First-principles data

formula & symmetry & theory & volume per atom [A^3/atom] \\
\hline
rhombohedral TiNbC$_{2}$ & R$\bar{3}$m & PET-MAD-S 1.6 (machine-learned potential) & 10.7 \\